Simulation summary

MnFe7 [Cmmm, no. 65], under biaxial strain of +0.5% in the (010) plane / DFT-PBEsol / volume: 10.9 Å³/atom
ordered BiSbS1.5Se1.5 [R3m, no. 160], [1-100] axis strained uniaxially by +1% / revPBE+D3 (remark: doubtful: the gap is so narrow that the bands may be inverted) / mean electron effective mass: 0.20 m_e
Ni3Au3Sn2 [R-3m, no. 166] / DFT-r2SCAN / volume: 16.2 Å³/atom
Nb2Se5 [I4/mmm, no. 139], under 3 GPa pressure / DFT-PBE / lattice constant a: 6.834 Å / lattice constant c: 11.09 Å / density: 3.722 g/cm³ / mean distance to the nearest neighbour: 2.407 Å / shortest distance from Se to its first shell of neighbours: 2.345 Å / longest distance from Se to its first shell of neighbours: 2.454 Å
ordered Hf0.5Zr0.5TaO4 [C222, no. 21] / DFT-PBE / formation energy: -2.96 eV/atom
L10 platinum manganese / rSCAN (remark: doubtful: it includes the strain energy of another functional's geometry) / formation energy: -0.70 eV/atom
AuAg [R-3m] / PBE+SOC (remark: doubtful: it includes the strain energy of another functional's geometry) / formation energy: -0.04 eV/atom; vs experiment: Ag0.5Au0.5 (alloy, Fm-3m): formation enthalpy = -0.95 kcal/mol (solid solution)
ordered Zr0.5Ti0.5VO4 [Cm, no. 8] / DFT-PBEsol / mean distance from the Zr site to its 6 nearest neighbours: 2.066 Å
Sr2TiNbO6 [I4/m, no. 87] / DFT-PBEsol / density of states within about 0.2 eV of the Fermi level: 0.211 states/eV per atom
ordered Cd0.5Zn0.5S0.125Te0.875 [Cm, no. 8], under biaxial strain of +2% in the (100) plane / Stillinger-Weber (force field) / volume: 30.4 Å³/atom
Ti2Si3C5 [P3m1, no. 156], under 5 GPa pressure / DFT-PBEsol (remark: without LO-TO splitting) / highest zone-center phonon frequency: 874 cm-1
TaWCo6 [P-6m2, no. 187], under biaxial strain of +0.75% in the (0001) plane / EAM (force field) / volume: 12.3 Å³/atom